First-principles data

Compound, Symmetry, Case, Theory, Remark, Result
"Cl-covered Si(001)-2×1, strained by +3.0% in its plane", -, "reaction SiCl2(g) + Cl* → SiCl3* (insertion in a surface bond) at a surface Si atom, 2.51 nm² cell", ωB97M-V//r²SCAN+rVV10, not checked against measurements, "E_a from the adsorbed state 0.46 eV; transition-state energy relative to the separated reactants 0.15 eV; activation energy of the reverse reaction 1.82 eV; maximum uphill energy along the reaction pathway, from any state to any later one 0.46 eV"
4H-CSi, -, "substitutional phosphorus impurity at the silicon site, defects of charge +1 on quasi-cubic Si sites of the 4H lattice, mean over crystal directions, ignoring scattering by free carriers", r²SCAN + T-matrix and Boltzmann transport, this method missed its lab check on dopants that give free carriers; the defect's scattering is probably a little low, defect density threshold for 10% suppression of κ_ph at T = 300 K 3.3e+20 cm^-3
"InGaZnO₄ (amorphous, quench rate = 3 K/ps)", -, "O atom (neighbours Ga at 1.80 Å (which has 4 O), Ga at 1.85 Å (4 O), In at 2.16 Å (6 O); 3.65 Å from the defect) at an O vacancy holding one H (charge +1; as H on metal; the missing O was bonded to 1 In, 1 Ga and 2 Zn; nearest metals Zn at 1.8 Å, In at 2.2 Å, Zn at 2.3 Å, Zn at 3.0 Å and Ga at 3.1 Å)", r2SCAN, "not checked against measurements; a learned potential made the glass; without the cell's charged background, about 0.2 eV higher per unit of positive charge; with the core hole its sign may differ", "ΔE_B(O 1s, initial state) with respect to the pristine-film O average -0.24 eV; initial-state ΔBE(O 1s) vs. the same atom without the defect -0.46 eV"
gaseous BClBr2, -, name: dibromochloroborane, B2GP-PLYP-D3(BJ)//ωB97X-D3(BJ), -, vertical ionization potential 10.67 eV; adiabatic ionisation energy 10.40 eV
the reaction MoO(NH3)Cl* → MoOCl* + NH3* on Mo/N-terminated β-Mo2N(001), -, -, RPBE//rev-vdW-DF2, -, activation energy from the adsorbed reactant 0.62 eV
the reaction NH3* + F* → NH2* + HF* on Mo(321) precovered with 7.2 F per nm², -, 1.11 nm² cell, optB88-vdW//rev-vdW-DF2, not checked against measurements; an adsorbed state may be short-lived, reaction energy for separately adsorbed reactants and products 1.04 eV
initially unpassivated AlN(101̄0) with chlorine adsorbed to an areal density of 13.0 atoms/nm², -, "periodic surface cell, 0.93 nm² in area", RPBE//r²SCAN+rVV10, "a rebuilt layer, which a real surface needn't reach", "change in vacuum level on surface modification, aligned to the potential in the slab interior 2.39 eV"
monoclinic (P21/c) HfO2 with In on 12.5% of the cation sites and Ta on 12.5% of the cation sites, -, "stress-free, one quasi-random Hf24In4Ta4O64 cell", LDA, -, "orientationally averaged static dielectric constant, clamped cell 18.4; minimum principal static dielectric constant (clamped, constant strain) 14.9; second-largest principal static permittivity at constant strain 19.4; highest principal static relative permittivity at constant strain 20.9"
"AlN (wurtzite), Nd content 25% of cation sites", -, "zero pressure, single Al₃₆Nd₁₂N₄₈ SQS realization, lowest switching path found with all atoms free to move independently, 48 f.u.", LDA, not checked against measurements, ferroelectric switching barrier 58.5 meV per formula unit
gas-phase dissociative electron attachment e⁻ + BMe2I → BMeI⁻ + CH3, -, -, B2GP-PLYP-D3(BJ)//ωB97X-D3(BJ), not checked against measurements, 0 K thermochemical threshold energy 3.44 eV
amorphous In-Ga-Zn oxide (In:Ga:Zn = 1:1:4), -, "Zn atom (bonded to 5 O; 3.84 Å from the defect) at an O vacancy (charge +2; the missing O was bonded to 1 Ga and 3 Zn; nearest metals Zn at 1.8 Å, Zn at 2.3 Å, Zn at 2.3 Å, Ga at 2.3 Å and Ga at 3.2 Å)", LAK on r²SCAN geometries, such values missed their lab check; a learned potential made the glass; includes a lasting rearrangement of the glass, C_Q(⁶⁷Zn) 24.3 MHz
gaseous PH2(SiH3)⁺, -, "doublet, cation of: (silyl)phosphine", ωB97X-D3(BJ), -, Hirshfeld charge on P 0.40 e; Hirshfeld charge per terminal H on the central P atom 0.09 e; Hirshfeld group charge q(silyl) 0.41 e; spin population (Hirshfeld) of the phosphorus atom 0.85; Hirshfeld ρ_s per terminal H at the central P 0.03; Hirshfeld spin population on the SiH₃ ligand 0.09
α-Al₂O₃, R3̄c, "substitutional germanium impurity at the aluminum site, charge -2, spin 1/2, about C3 symmetry, nucleus: O with 3 Al at 1.80 to 1.88 Å and 1 Ge at 2.05 Å, 2.05 Å from the atom with the most spin, mean of 3 alike", HSE06, this charge is never the stable one, ¹⁷O A_iso 8.92 MHz; ¹⁷O dipolar hyperfine coupling T (A∥ = a_iso + 2T) -3.50 MHz; ¹⁷O quadrupolar coupling constant C_Q -2.45 MHz; nuclear quadrupole coupling asymmetry η 0.84; N↑ − N↓ in the atom's Voronoi cell 0.023 electrons; l = 0 projected spin population in the atom's PAW sphere -0.001 electrons
a-SiO₂ (4.1 OH/nm²), -, "reaction O-H* + SiHCl3 → O-SiCl3* + H2 (first ligand exchange), simulation box cross-sectional area: 1.45 nm2", HSE06-D3(BJ)//r²SCAN+rVV10, r2SCAN+rVV10 missed its lab check on barriers; one patch of a glass that a learned potential made, "activation energy E_a measured from the adsorbed state 1.37 eV; transition-state energy relative to the separated reactants 0.58 eV; reverse barrier height measured from the adsorbed product state 1.71 eV; largest energy rise from any state to any later state along the reaction coordinate, including product desorption 1.37 eV"
wurtzite GaN with Y on 41.7% of the cation sites, -, "stress-free, one quasi-random Ga28Y20N48 cell, uniform polarization reversal through the layered hexagonal structure", HSE06 on r²SCAN+rVV10 geometries, -, calculated energy gap (at the transition state) 2.29 eV
isolated Rh adatom at an Zn-alloyed B-type step edge on Rh(111) (Zn in alternate edge sites), -, -, r²SCAN+rVV10, "the adatom is metastable, as it's lower once it enters or rearranges the surface; the slab's magnetism may be an artefact; the added element's arrangement is assumed", "total-energy difference, adatom at the base of the step minus adatom on the terrace -0.838 eV"
TiF₂* on N/Ti-terminated TiN(100), -, -, rev-vdW-DF2, this method missed its lab check, "E_f [reference phases: Ti(s), HF(g), H₂(g)] -3.72 eV"
adsorbate-free (111) surface of CoSi₂ with Si/Co/Si as its top three atomic layers, -, "surface Co atom (bonded to H and 7 Si, and to B of the adsorbate; 0.4 Å below the adsorbate-free surface's top heavy atom) beside reacted B2H6 (split into B2H5 (on Co and Si) and H (on Co)), surface coverage 0.91 nm⁻²", RPBE ΔSCF on r²SCAN+rVV10 geometries, "its lab check passed, but had no case like this; its calibration, in a metal, may not carry over; other products may be lower", BE(Co 2p3/2) relative to the Fermi edge with single-line experimental calibration 778.63 eV
layered hexagonal (held flat) GaN, -, clamped to the wurtzite phase's (0001) plane at +1% biaxial strain, HSE06 on r²SCAN+rVV10 geometries, this method missed its lab check, calculated energy gap 3.11 eV
"amorphous multicomponent oxide with In, Ga and Zn cations in a mole ratio of 1:2:1", -, "In atom (with a share of the trapped electrons; neighbours O at 2.09, 2.10, 2.17 and 2.62 Å; nearest metal In at 2.73 Å; 3.89 Å from the defect) at an O vacancy holding one H (charge -1; as H on metal; the missing O was bonded to 1 Ga and 3 Zn; nearest metals Zn at 1.7 Å, Zn at 1.8 Å, Zn at 2.3 Å, Ga at 2.8 Å and In at 3.5 Å)", r2SCAN, "such values missed their lab check, which had only other elements; a learned potential made the glass; metals trap two of the electrons, and in HSE06 such forms are almost never as stable as charge +1", ¹¹⁵In C_Q 339 MHz; asymmetry parameter of the nuclear quadrupole interaction 0.83
Ba-doped polar orthorhombic ZrO₂ (Pca2₁) with Ba on 3.12% of cation sites and charge-compensating vacancies on 1.56% of O sites, -, "(111) film, ε_xx = ε_yy = +2%, single SQS cell (Zr₃₁BaO₆₃)", r²SCAN+rVV10, -, "average dynamical charge of Ba, Born (transverse) 2.84 e; average dynamical charge of Zr, Born (transverse) 5.35 e; average dynamical charge of O, Born (transverse) -2.68 e"
the aqueous cleavage of the Si-O bond of SiF3-OSi(OH)2F (a cluster model of SiO2) by OH⁻, -, "3 further explicit waters, etchant at 1 mol/L, associative path", ωB97M-V/SMD//B3LYP-D4, this method missed its lab check, "electronic energy ΔE of the prereaction complex referenced to the free reactants -118.1 kJ/mol; electronic energy of formation of the first intermediate (adduct) from the isolated reactants -132.6 kJ/mol; TS2 electronic energy (2 × H transfer, vs. free reactants) -119.4 kJ/mol; electronic energy of the second reaction intermediate (adduct) measured from the reactants at infinite separation -183.4 kJ/mol; electronic energy of TS3 (Si–O bond formation) relative to separated reactants -154.1 kJ/mol; electronic energy of INT3 (adduct) relative to the separated reactants -166.4 kJ/mol"
antiferrodistortive O₃SrTi, -, "substitutional copper impurity at the titanium site, charge -1, spin 1, about C1 symmetry, nucleus: O with 2 Ti at 1.97 Å and 2 Sr at 2.67 to 2.73 Å, 5.84 Å from the atom with the most spin", r²SCAN on HSE06 geometries, some of the distortion may be the host's own; in a test radical the isotropic part was over 25% off the all-electron value, ¹⁷O A_iso -2.69 MHz; ¹⁷O dipolar hyperfine coupling T (A∥ = a_iso + 2T) -0.94 MHz
amorphous In-Ga-Zn oxide (In:Ga:Zn = 3:1:1), -, "O atom (bonded to 4 In; to 3 In and 1 Ga without the defect; 2.18 Å from the defect) at an O vacancy holding one H (charge -1; as H on metal; the missing O was bonded to 3 In and 1 Ga; nearest metals Ga at 1.4 Å, In at 2.0 Å, In at 2.5 Å, In at 3.6 Å and Ga at 3.9 Å)", r2SCAN, "not checked against measurements; a learned potential made the glass; metals trap two of the electrons, and in HSE06 such forms are almost never as stable as charge +1; without the cell's charged background, about 0.2 eV higher per unit of positive charge; with the core hole its sign may differ", "ΔE_B(O 1s, initial state) with respect to the pristine-film O average -0.25 eV; initial-state ΔBE(O 1s) vs. the same atom without the defect -0.24 eV"
gaseous CHF2CF2CHF2, -, "name: 1,1,2,2,3,3-hexafluoropropane", ωB97M-V//ωB97X-D3(BJ), -, cation relaxation energy (E_relaxed − E_neutral geometry) -1.02 eV
"amorphous multicomponent oxide with In, Ga and Zn cations in a mole ratio of 1:1:2", -, "Ga atom (neighbours O at 1.80, 1.85 and 1.87 Å; nearest metal Zn at 2.79 Å; 1.86 Å from the defect) with the most spin in its sphere at an O vacancy (charge +1; the missing O was bonded to 2 In, 1 Ga and 1 Zn; nearest metals Ga at 1.9 Å, In at 2.1 Å, Zn at 2.5 Å, In at 2.7 Å and Ga at 3.0 Å)", LAK on r²SCAN geometries, not checked against measurements; a learned potential made the glass; the isotropic part lacks core polarization; this form is never the stable one in HSE06, isotropic hyperfine parameter for ⁶⁹Ga 1073 MHz; ⁶⁹Ga principal HFCC (smallest in magnitude) 1020 MHz; gallium-69 principal hyperfine parameter A of intermediate magnitude 1021 MHz; ⁶⁹Ga hyperfine principal value (largest in magnitude) 1179 MHz
gas-phase dissociative electron attachment e⁻ + HfCl4(NCMe) → HfCl4⁻ + MeCN, -, NCMe: acetonitrile, B2GP-PLYP-D3(BJ)//ωB97X-D3(BJ), not checked against measurements, 0 K thermochemical threshold energy -0.27 eV
amorphous In-Ga-Zn oxide (In:Ga:Zn = 2:1:1), -, "Ga atom (bonded to 5 O; 2.43 Å from the defect) at an O vacancy holding one H (charge +1; as H on metal; the missing O was bonded to 2 Ga and 1 Zn; nearest metals Ga at 1.9 Å, Zn at 1.9 Å, Ga at 2.4 Å, Ga at 2.4 Å and Ga at 3.4 Å)", LAK on r²SCAN geometries, "such values missed their lab check; a learned potential made the glass; the sign means little, as η is near 1", nuclear quadrupole coupling constant C_Q of ⁷¹Ga -10.0 MHz
BPSG with an atomic ratio B:P:Si = 3:2:14 (modeled as Si₂₈B₆P₄O₇₅), -, "one Ne atom, at one cell's bottleneck, in a ring of 5 Si, 1 B, 1 P and 7 O atoms, centred 2.25 Å from the nearest atom of the undisturbed glass, closest contact Ne to B 2.47 Å", r²SCAN+rVV10, the glass is a bond-switching model, jump distance 6.1 Å; maximum net displacement of a glass atom in the jump over the barrier 0.0 Å; activation energy for that single hop out of the shallower well (coarser computational settings) 0.33 eV; saddle-point energy of that single hop relative to its lower-energy endpoint (lower-precision settings) 0.33 eV
pseudomorphic tantalum on rhenium (0001), -, -, RPBE, the same calculation in r2SCAN+rVV10 missed its lab check on wetting, "differential formation energy per atom of monolayer 1, unstrained bulk metal reference (wetting if negative) 0.20 eV; formation energy per atom of monolayer 2 relative to the unstrained bulk metal 0.24 eV; formation energy per atom of monolayer 3 relative to the unstrained bulk metal 0.29 eV; surface energy change Δγ at 1 ML, with the film metal referenced to its bulk 0.48 J m⁻²; binding energy per atom of the first monolayer relative to free atoms (positive = bound) 7.27 eV; subsurface burial energy of the first monolayer, per atom (negative if burial is favored) 0.17 eV"
heavily Cl-doped In₂O₃ (Ia-3) with 2.08% substitution on the O sublattice (9.5×10²⁰ cm⁻³), -, "neutral dopants arranged periodically, cell fixed to the undoped r2SCAN cell", r2SCAN, the same calculation in HSE06 missed its lab check, spin-orbit-induced relative change in m*_opt of the undoped host at equivalent rigid-band electron doping 0.0 %
gaseous Hf(OtBu)4, -, name: tetrakis(tert-butoxo)hafnium, binary-encounter-Bethe (BEB) theory on Hartree-Fock orbitals with an ωB97M-V threshold, not checked against measurements; Hartree-Fock's electronic state may differ from DFT's, electron-impact total ionization cross section (TICS) at 10 eV 0.253 Å²; electron-impact total ionization cross section (TICS) at 12 eV 1.05 Å²; electron-impact total ionization cross section (TICS) at 15 eV 4.33 Å²; electron-impact total ionization cross section (TICS) at 20 eV 15.1 Å²; electron-impact total ionization cross section (TICS) at 30 eV 32.0 Å²; electron-impact total ionization cross section (TICS) at 50 eV 47.0 Å²